DFT results

We ran vdW-DF3-opt2 on PtTiHfS6 (P3m1) and found that its volume per atom is 19.8 Å^3/atom.
We ran OFR2 on Sn7Si2C3 (P3m1) (at 2 gigapascals) and found that its density of states N(E) averaged over approximately E_F ± 0.4 eV is 0.377 states/eV per atom.